Q: What does r²SCAN give for a F_O center in alpha-quartz SiO2 (P3_221)?
A: The distance from the F atom to its nearest neighbour, Si (charge -1) is 1.71 Å and the displacement of the F atom from the lattice site (charge -1) is 1.40 Å.

Q: What does DD-RSH-CAM give for a F_i center in orthorhombic Si2CN4 (Aea2) (remark: the guest may have taken a host atom's site)?
A: The distance from the F atom to its nearest neighbour, Si (charge 0) is 1.55 Å.

Task: estimate the HSE result for a F_i center in tetragonal ordered Ge0.25Si0.75 (P-4m2) (alloy with an ordered atomic arrangement).
Answer: distance from the F atom to its nearest neighbour, Si (charge +1) 1.76 Å

Q: What does DD-RSH-CAM give for a F_Si center in C40 MoSi2 (remark: this charge state isn't settled)?
A: The distance from the F atom to its nearest neighbour, Si (charge -3) is 1.75 Å, the displacement of the F atom from the lattice site (charge -3) is 0.94 Å, the distance from the F atom to its nearest neighbour, Si (charge -5) is 1.73 Å and the displacement of the F atom from the lattice site (charge -5) is 0.71 Å.